Simulation summary

Compound & Case & Method & Length of the O–H bond in the adsorbed state [Å] \\
\hline
H2O on F/Mo(321) at an F precoverage of 10.8 atoms/nm² & surface cell area 1.11 nm² & rev-vdW-DF2 & 0.97 \\